Calculated properties

Task: estimate the DFT (LDA) result for the (10-10) NiSnY surface (#189) (film thickness 18.7 Å).
Answer: work function φ 3.53 eV

Task: estimate the DFT-HSE06 result for the (001) surface of Sr2PdIn2 (C2/m) (11.0 Å film).
Answer: work function φ 3.09 eV

Q: What does r²SCAN+D3(BJ) give for a sheet of LiC12 (P6/mmm) (2 layers) (remark: doubtful)?
A: The work function φ is 3.32 eV.

Q: What does v2-sregTM give for a thin (110)-oriented layer of ordered Zr0.5Ti0.5Pd (film thickness ~13 Å, plane indexed on the ordered lattice)?
A: The work function φ is 3.96 eV.

Q: What does DFT-PBEsol give for the (10-10) surface of NiWP2 (P63/mmc) (8.6 Å film)?
A: The work function φ is 5.06 eV.

Q: What does TM give for the (010) Se6Sn5 surface (#12) (film thickness 18.4 Å)?
A: The work function φ is 4.62 eV.

Q: What does DFT-PBEsol give for a thin (110)-oriented layer of FeSi2 (thickness ≈ 8 Å, Co substituted for the outermost Fe)?
A: The work function φ is 4.89 eV.

Q: What does DFT-PBEsol give for the (110) CN4Ti5 surface (#139) (film thickness 8.4 Å)?
A: The work function φ is 3.10 eV.